First-principles data

Formula; Symmetry; Case; Theory; Remark; Result
ScPtGa; Pnma; averaged over orientations, single crystal with fully diffuse surfaces; PBEsol + a Boltzmann size-effect model; "not checked against measurements; its bulk resistivity comes from a calculation that missed its lab check"; "thin-film resistivity at 295 K and 5 nm thickness 47.4 uOhm cm; thin-film resistivity at 295 K and 10 nm thickness 39.2 uOhm cm; thin-film resistivity at 295 K and 20 nm thickness 35.1 uOhm cm; thin-film resistivity at 295 K and 50 nm thickness 32.7 uOhm cm"
CaNiIn4; Cmcm; (001) top surface, current in that plane and perpendicular to [100], single crystal with fully diffuse surfaces; r2SCAN + a Boltzmann size-effect model; "not checked against measurements; its bulk resistivity comes from a calculation that missed its lab check"; "thin-film resistivity at 295 K and 5 nm thickness 36.4 uOhm cm; thin-film resistivity at 295 K and 10 nm thickness 29.5 uOhm cm; thin-film resistivity at 295 K and 20 nm thickness 25.3 uOhm cm"
LiRh3; Imm2; (110) top surface, current in that plane and perpendicular to [001], single crystal with fully diffuse surfaces; r2SCAN + a Boltzmann size-effect model; "not checked against measurements; its bulk resistivity comes from a calculation that missed its lab check"; "thin-film resistivity at 295 K and 5 nm thickness 27.9 uOhm cm; thin-film resistivity at 295 K and 10 nm thickness 22.7 uOhm cm; thin-film resistivity at 295 K and 20 nm thickness 20.0 uOhm cm"
α-WB; I41/amd; (111) top surface, current in that plane and perpendicular to [1-10], single crystal with fully diffuse surfaces; r2SCAN + a Boltzmann size-effect model; "not checked against measurements; its bulk resistivity comes from a calculation that missed its lab check"; "thin-film resistivity at 295 K and 5 nm thickness 32.6 uOhm cm; thin-film resistivity at 295 K and 10 nm thickness 25.7 uOhm cm; thin-film resistivity at 295 K and 20 nm thickness 22.0 uOhm cm"
MoCo2B4; Immm; (110) top surface, current in that plane and perpendicular to [1-10], single crystal with fully diffuse surfaces; r2SCAN + a Boltzmann size-effect model; "not checked against measurements; its bulk resistivity comes from a calculation that missed its lab check"; "thin-film resistivity at 295 K and 5 nm thickness 39.5 uOhm cm; thin-film resistivity at 295 K and 10 nm thickness 28.0 uOhm cm; thin-film resistivity at 295 K and 20 nm thickness 21.6 uOhm cm"